1. Ni2MnHf2 (#71): SCAN theoretical electronic band gap 0.00 eV
2. SrAsH (#160), (0001) biaxial strain, ε∥ = +1.5%, ε⊥ = 0: B1WC theoretical electronic band gap 1.49 eV
3. Pt4ScLa3 (#123), at the lattice parameters of Ca3ScPt4: r²SCAN theoretical electronic band gap 0.00 eV
4. CuNiCr2 (#123): PET-OMat-S (machine-learned potential) K0 211 GPa
5. BiSnCaBaO6 (#216), pressure: 3 GPa: OFR2 density of states within about 0.2 eV of the Fermi energy 0.104 states/eV per atom
6. Pb2Be2KRb3 (#6): PBEsol harmonic mean of the directional hole effective masses 1.180 m₀
7. NbS2 (R-3m), -3% uniaxial strain along [11-20], other dimensions held: rev-vdW-DF2 density of states within about 0.2 eV of the Fermi energy 0.561 states/eV per atom, average vF 4.590 10⁵ m/s, strain energy 8.712 meV per atom, uniaxial stress (tension positive) -5.083 GPa
8. Tl2Te (P-3m1), +4.5% biaxial strain in the (0001) plane, other dimensions held: HSE06 theoretical lowest direct band-gap energy E_dir 1.122 eV, average in-plane stress (tensile positive) 1.455 GPa